Calculated properties

The silicon-silicon pair (Si_As–Si_As) in zinc-blende BAs was studied in r2SCAN meta-GGA, where its relative energy of the most stable configuration found at 4.78 Å separation (q = -2, closest pair set to zero) equals -0.14 eV.